Calculated properties

When Cr2Ru3Ir3 in Fmmm is calculated with DFT (r2SCAN) (remark: doubtful), the mean Ru–neighbor distance (12 nearest neighbors) is 2.683 angstrom.